Simulation summary

1. cubic perovskite BaMoO3 [Pm-3m], element: O, hole: whole: r2SCAN, with a whole hole cross-section at the first peak of the O K edge with a whole hole 0.276 Mb